Within HSE12, BaSrIn4S4Se4 (space group C222) (at 4 GPa) is found to have an atomic volume of 26 Å³/atom.